Crystal & System & Theory & net unpaired spin on all carbon atoms combined [electrons] & net unpaired spin on all magnesium atoms combined [electrons] & net unpaired spin on all silicon atoms combined [electrons] \\
\hline
4H-silicon carbide & carbon self-interstitial complexed with magnesium on the silicon site, polytype: 4H, site: Si (k), charge: +1, electron spin: 1/2, symmetry: ~Cs & hybrid DFT (HSE06) & 0.79 & 0.02 & 0.18 \\